{"formula": "Na6(SO4)2IF", "sg": "Fm-3m", "xc": "r2SCAN", "mean Bader charge (Na) [e]": 0.89, "mean Bader charge (S) [e]": 4.06, "mean Bader charge (I) [e]": -0.79, "mean Bader charge (O) [e]": -1.47, "mean Bader charge (F) [e]": -0.87}
{"formula": "Li4MoBr6F", "sg": "F-43m", "xc": "r2SCAN+U+rVV10", "mean Bader charge (Li) [e]": 0.90, "mean Bader charge (Mo) [e]": 1.57, "mean Bader charge (Br) [e]": -0.71, "mean Bader charge (F) [e]": -0.93}
{"formula": "Pd2Ge", "sg": "I4/mmm", "xc": "r2SCAN", "mean Bader charge (Pd) [e]": -0.24, "mean Bader charge (Ge) [e]": 0.47}
{"formula": "weberite-type Nd3NbO7", "sg": "Pnma", "xc": "r2SCAN", "mean Bader charge (Nd) [e]": 2.21, "mean Bader charge (Nb) [e]": 2.86, "mean Bader charge (O) [e]": -1.36}
{"formula": "La6PtAg5", "sg": "Cmmm", "xc": "r2SCAN", "mean Bader charge (La) [e]": 1.34, "mean Bader charge (Pt) [e]": -1.99, "mean Bader charge (Ag) [e]": -1.21}
{"formula": "Y8Bi3SbTe4", "sg": "R-3m", "xc": "r2SCAN+rVV10", "mean Bader charge (Y) [e]": 1.68, "mean Bader charge (Bi) [e]": -1.79, "mean Bader charge (Sb) [e]": -1.91, "mean Bader charge (Te) [e]": -1.54}
{"formula": "SrPtAu", "sg": "Imma", "xc": "r2SCAN", "mean Bader charge (Sr) [e]": 1.37, "mean Bader charge (Pt) [e]": -0.79, "mean Bader charge (Au) [e]": -0.58}
{"formula": "yttrium oxide carbodiimide", "sg": "P-3m1", "xc": "r2SCAN", "mean Bader charge (Y) [e]": 2.22, "mean Bader charge (C) [e]": 1.76, "mean Bader charge (O) [e]": -1.43, "mean Bader charge (N) [e]": -1.67}
{"formula": "ScZr2Cu4Si4", "sg": "Immm", "xc": "r2SCAN", "mean Bader charge (Sc) [e]": 1.53, "mean Bader charge (Zr) [e]": 1.56, "mean Bader charge (Cu) [e]": -0.39, "mean Bader charge (Si) [e]": -0.78}
{"formula": "AgPdSbO4", "sg": "Imma", "xc": "r2SCAN", "mean Bader charge (Ag) [e]": 0.70, "mean Bader charge (Pd) [e]": 0.91, "mean Bader charge (Sb) [e]": 2.97, "mean Bader charge (O) [e]": -1.14}
{"formula": "NaCoZrSe3", "sg": "P21/m", "xc": "r2SCAN", "mean Bader charge (Na) [e]": 0.88, "mean Bader charge (Co) [e]": 0.41, "mean Bader charge (Zr) [e]": 1.97, "mean Bader charge (Se) [e]": -1.09}
{"formula": "BaCu2F8", "sg": "C2", "xc": "r2SCAN", "mean Bader charge (Ba) [e]": 1.79, "mean Bader charge (Cu) [e]": 1.62, "mean Bader charge (F) [e]": -0.63}
{"formula": "Ca2Ni3PdP4", "sg": "P-4m2", "xc": "r2SCAN", "mean Bader charge (Ca) [e]": 1.40, "mean Bader charge (Ni) [e]": -0.01, "mean Bader charge (Pd) [e]": -0.31, "mean Bader charge (P) [e]": -0.61}
{"formula": "CsKFeCl4", "sg": "P21", "xc": "r2SCAN+U+rVV10", "mean Bader charge (Cs) [e]": 0.88, "mean Bader charge (K) [e]": 0.86, "mean Bader charge (Fe) [e]": 1.28, "mean Bader charge (Cl) [e]": -0.76}
{"formula": "Rb2CeBr4Cl2", "sg": "C2/m", "xc": "r2SCAN+rVV10", "mean Bader charge (Rb) [e]": 0.88, "mean Bader charge (Ce) [e]": 2.09, "mean Bader charge (Br) [e]": -0.63, "mean Bader charge (Cl) [e]": -0.66}
{"formula": "BaMg6Tl2", "sg": "P4/mmm", "xc": "r2SCAN", "mean Bader charge (Ba) [e]": 1.24, "mean Bader charge (Mg) [e]": 0.49, "mean Bader charge (Tl) [e]": -2.09}
{"formula": "sodium orthotitanate", "sg": "P-1", "xc": "r2SCAN", "mean Bader charge (Na) [e]": 0.86, "mean Bader charge (Ti) [e]": 2.15, "mean Bader charge (O) [e]": -1.40}
{"formula": "NaAgSnCl4", "sg": "Imma", "xc": "r2SCAN+rVV10", "mean Bader charge (Na) [e]": 0.88, "mean Bader charge (Ag) [e]": 0.61, "mean Bader charge (Sn) [e]": 1.33, "mean Bader charge (Cl) [e]": -0.70}
{"formula": "SrSF", "sg": "Cmce", "xc": "r2SCAN", "mean Bader charge (Sr) [e]": 1.64, "mean Bader charge (S) [e]": -0.77, "mean Bader charge (F) [e]": -0.87}
{"formula": "Hf3Ni2Pd2P4", "sg": "Pm", "xc": "r2SCAN", "mean Bader charge (Hf) [e]": 1.77, "mean Bader charge (Ni) [e]": -0.14, "mean Bader charge (Pd) [e]": -0.41, "mean Bader charge (P) [e]": -1.06}
{"formula": "Sr2Pd2Si", "sg": "C2/c", "xc": "r2SCAN", "mean Bader charge (Sr) [e]": 1.32, "mean Bader charge (Pd) [e]": -1.14, "mean Bader charge (Si) [e]": -0.36}
{"formula": "K3NaHf2O6", "sg": "C2/m", "xc": "r2SCAN", "mean Bader charge (K) [e]": 0.82, "mean Bader charge (Na) [e]": 0.86, "mean Bader charge (Hf) [e]": 2.65, "mean Bader charge (O) [e]": -1.43}
{"formula": "CaHfPd6", "sg": "P4/mmm", "xc": "r2SCAN", "mean Bader charge (Ca) [e]": 1.32, "mean Bader charge (Hf) [e]": 1.86, "mean Bader charge (Pd) [e]": -0.53}
{"formula": "Ba9Ta2(N3)N9", "sg": "P-1", "xc": "r2SCAN", "mean Bader charge (Ba) [e]": 1.37, "mean Bader charge (Ta) [e]": 2.28, "mean Bader charge (N) [e]": -1.40}
{"formula": "C10H12CuN8S2", "sg": "P21/c", "xc": "r2SCAN+rVV10", "mean Bader charge (Cu) [e]": 1.18, "mean Bader charge (C) [e]": 0.61, "mean Bader charge (N) [e]": -1.08, "mean Bader charge (H) [e]": 0.09, "mean Bader charge (S) [e]": 0.20}
{"formula": "CoZn3", "sg": "P63/mmc", "xc": "r2SCAN", "mean Bader charge (Co) [e]": -0.12, "mean Bader charge (Zn) [e]": 0.04}
{"formula": "Rb2Au2Pb", "sg": "C2/c", "xc": "r2SCAN", "mean Bader charge (Rb) [e]": 0.73, "mean Bader charge (Au) [e]": -0.75, "mean Bader charge (Pb) [e]": 0.03}
{"formula": "LaAl2B28", "sg": "P1", "xc": "r2SCAN", "mean Bader charge (La) [e]": 1.69, "mean Bader charge (Al) [e]": 2.18, "mean Bader charge (B) [e]": -0.22}
{"formula": "LuNi2SiH", "sg": "Cmcm", "xc": "r2SCAN", "mean Bader charge (Lu) [e]": 1.70, "mean Bader charge (Ni) [e]": -0.53, "mean Bader charge (Si) [e]": -0.17, "mean Bader charge (H) [e]": -0.46}
{"formula": "La8RuRh2Pd", "sg": "P2/m", "xc": "r2SCAN", "mean Bader charge (La) [e]": 1.02, "mean Bader charge (Ru) [e]": -2.10, "mean Bader charge (Rh) [e]": -2.05, "mean Bader charge (Pd) [e]": -1.92}
{"formula": "Cr2ZrO8", "sg": "P-3m1", "xc": "r2SCAN+rVV10", "mean Bader charge (Cr) [e]": 2.24, "mean Bader charge (Zr) [e]": 2.77, "mean Bader charge (O) [e]": -0.91}
{"formula": "Tl5LaSe4", "sg": "C2/m", "xc": "r2SCAN+rVV10", "mean Bader charge (Tl) [e]": 0.46, "mean Bader charge (La) [e]": 1.83, "mean Bader charge (Se) [e]": -1.04}